DFT results

r2SCAN gives CsCd4N2As (space group P4/mmm, No. 123) (keeping the CsZn4N2As lattice) a mean nearest-neighbour (NN) spacing of 2.422 Å and an average of the 2 shortest interatomic distances from the Cd site of 2.245 Å.